| Crystal | Space group | System | Method | Remark | Result |
|---|---|---|---|---|---|
| aqueous cleavage of the Si-Si bond of SiH(OH)-SiH2 in the ring SiH(OH)(SiH2)4 (a cluster model of amorphous silicon) by HF2⁻ | - | 3 additional explicit H₂O, etchant at 1 mol L⁻¹, associative reaction path | ωB97M-V/SMD//B3LYP-D4 | this method missed its lab check | Gibbs energy of the product complex relative to the separated reactants (25 °C) -115.2 kJ/mol |
| aqueous-phase substitution reaction [Au(H2O)2]⁺ + NH3 → [Au(NH3)(H2O)]⁺ + H2O | - | - | DLPNO-CCSD(T)/CBS//B3LYP-D4 plus ωB97M-V/SMD solvation with no outer waters | the same calculation in ωB97M-V/SMD missed its lab check; the method's mean absolute error on like measurements is 9.5 log units | log10 of the binding constant at 25 °C 16.4 |
| pristine TiN(100) against an amorphous SiO2 surface carrying 4.1 OH groups per nm² | - | initial uptake of tricarbonyl(trimethylenemethane)ruthenium after the inhibitor 1-hexyne (100 Pa; a full layer wherever it stays), precursor partial pressure 10 Pa | transition-state theory on r2SCAN+rVV10 (no better than guessing on published processes) | this method missed its lab check on sticking probabilities; first steps on ideal surfaces, not a film's selectivity; one patch of a glass that a learned potential made; the limits are for a further step that takes 1 s or no time; the reference surface relaxed to a lower form; the slab has a lower form; this approach missed its lab check on selectivity; uptake on TiN(100) is rough | lower limit of log10 of the uptake rate on TiN(100) over that on SiO2 (250 °C) -21.7; lower limit of log10 of the uptake rate on TiN(100) over that on SiO2 (350 °C) -20.1; upper limit of log10 of the uptake rate on TiN(100) over that on SiO2 (250 °C) -18.6; upper limit of log10 of the uptake rate on TiN(100) over that on SiO2 (350 °C) -13.7 |
| gaseous CCl2BrI | - | name: bromodichloroiodomethane | CCSD(T)//ωB97X-D3(BJ) | the ion is at best metastable | adiabatic ionization energy 9.64 eV |
| zinc monoxide (ZnO) | - | V_{O}-V_{O}, charge +1, spin 1/2, about C1 symmetry, nucleus: Zn with 3 O at 1.93 Å, 3.3 Å from the atom with the most spin | PBEsol on HSE06 geometries | this charge is never the stable one | quadrupole coupling eQVzz/h of ⁶⁷Zn 45.9 MHz; net spin on the atom (in its Voronoi cell) 0.132 electrons |
| aluminium nitride (AlN) | - | Er_{Al} defect | DFT-r2SCAN | - | unpaired electrons outside 4f shells (charge +1) 1; unpaired electrons outside 4f shells (charge 0) 0.0 |
| hydroxylated (001) surface of monoclinic HfO2 with 7.6 bridging OH groups per nm² | - | surface Hf atom (bonded to 6 O, and to N of the adsorbate; 0.9 Å below the adsorbate-free surface's top heavy atom) beside the adsorbed product of the step O-H* + O-Hf(NEtMe)3* → (O)2Hf(NEtMe)2* + HNEtMe (earlier: Hf(NEtMe)4 binds at O-H and loses NEtMe as HNEtMe), 0.95 nm⁻² coverage | r2SCAN ΔSCF on r2SCAN+rVV10 geometries | its lab check passed, but had no case like this; the product may have lower forms; less sure for a transition metal in a compound | core-level Hf 4f7/2 binding-energy shift (relative to the substrate's own line) -0.06 eV; initial-state part of the Hf 4f7/2 shift (relative to the substrate's own line) -0.13 eV; final-state (screening) part of the Hf 4f7/2 shift (relative to the substrate's own line) 0.07 eV |
| isolated slab of 8 cation layers cleaved from bulk Fm-3m fluorite CeO2 parallel to (110) | - | 2 H2O(ads) per side per cell, cell area 42 Å² | one-shot HSE06 on r2SCAN+rVV10 orbitals and geometries | not checked against measurements; sensitive to the arrangement of H | change in ionisation energy from the bare film (from the bulk band edge, mean of both faces) 0.26 eV |
| gas-phase protolysis Ru(C2H5)Cp(CO)2 + HI → Ru(C2H5)I(CO)2 + CpH | - | - | transition-state theory with Eckart tunneling on ωB97M-V//ωB97X-D3(BJ) | this method missed its lab check on rates | log10 of the rate constant in cm³ molecule⁻¹ s⁻¹ (100 °C, high-pressure limit) -29.9; log10 of the rate constant in cm³ molecule⁻¹ s⁻¹ (200 °C, high-pressure limit) -26.5; log10 of the rate constant in cm³ molecule⁻¹ s⁻¹ (300 °C, high-pressure limit) -24.3; log10 of the rate constant in cm³ molecule⁻¹ s⁻¹ (400 °C, high-pressure limit) -22.7 |
| La-doped tetragonal (P42/nmc) HfO2 with La on 18.8% of cation sites and compensating vacancies on 4.69% of O sites | - | fully relaxed, single Hf26La6O61 SQS | r2SCAN+rVV10 | this method missed its lab check; the polar phase is strongly distorted; the tetragonal cell is distorted, and is tetragonal only on average | energy relative to the polar Pca21 phase -47.0 meV per formula unit |
| monoclinic (P21/c) HfO2 with Sr on 3.12% of the cation sites and compensating vacancies on 1.56% of the O sites | - | clamped to the polar phase's (111) plane at +2% biaxial strain, in its own lowest orientation, one quasi-random Hf31SrO63 cell | DFT-r2SCAN | not checked against measurements | shortest edge of the pseudocubic cell 4.960 Å; middle edge of the pseudocubic cell 5.136 Å; longest edge of the pseudocubic cell 5.318 Å |
| α-quartz silicon(IV) oxide | - | Ir_{i} defect, lowest-energy configuration for each charge state | DFT-r2SCAN | the supercell may bias an open shell's anisotropy; not checked against measurements | slope of the formation energy with tensile biaxial strain in the (001) plane (charge +1, Fermi level at the valence band top) -90 meV/%; slope of the formation energy with tensile strain under uniaxial stress along [100] (charge +1, Fermi level at the valence band top, minimum over orientations) -48 meV/%; slope of the formation energy with tensile strain under uniaxial stress along [100] (charge +1, Fermi level at the valence band top, maximum over orientations) -16 meV/% |
| the gas-phase dissociative electron attachment e⁻ + GaH2Me → GaH2⁻ + CH3 | - | - | CCSD(T)//ωB97X-D3(BJ) | not checked against measurements | thermochemical threshold energy at 0 K 2.05 eV |
| zinc telluride (ZnTe) | - | Cu_{i} defect | DD-RSH-CAM | the guest may have taken a host atom's site | distance from the Cu atom to its nearest neighbour, Zn (charge -1) 2.55 Å |
| titanium disilicide (TiSi2) | Fddd | Pt_{i} defect | RPBE on r2SCAN geometries | not checked against measurements | solution energy (against bulk Pt) 1.44 eV |
| amorphous In-Ga-Zn oxide (In:Ga:Zn = 1:1:4) | - | H atom (neighbours Zn at 1.64 Å (which has 3 O), Zn at 1.78 Å (4 O); nearest O at 2.73 and 2.73 Å) at an O vacancy holding one H (charge 0; as H on metal; the missing O was bonded to 1 Ga and 2 Zn; nearest metals Ga at 1.8 Å, Zn at 1.9 Å, Zn at 2.1 Å, Zn at 3.2 Å and Zn at 3.2 Å) | DFT-r2SCAN | a learned potential made the glass; this form is never the stable one in HSE06 | net s spin on the atom (in its PAW sphere) 0.021 electrons |